Ru(0001) with a quarter monolayer of atomic oxygen adsorbed at hcp hollows in a (2×2) arrangement, adsorbed product of the step InMe3 → InMe2* + Me*, surface concentration Γ = 0.99 nm⁻² by r²SCAN on r²SCAN+rVV10 geometries (remark: the product may have lower forms) => WF after adsorption 3.81 eV
clean Co(0001) surface, reacted SiH3Cl (split into ClH2Si (on Co) and H (on Co)), surface concentration Γ = 1.19 nm⁻² by r²SCAN on r²SCAN+rVV10 geometries (remark: other products may be lower) => WF after adsorption 4.85 eV
bare Mo(110), intact adsorbed COS, coverage 0.89 per nm² by r²SCAN on r²SCAN+rVV10 geometries (remark: partly dissociated, with a bond stretched by over 18%; at best metastable, as a reacted form is lower) => WF after adsorption 4.77 eV
clean Cu(111) surface, intact adsorbed SiCl3, surface concentration Γ = 1.14 nm⁻² by r²SCAN on r²SCAN+rVV10 geometries => WF after adsorption 5.13 eV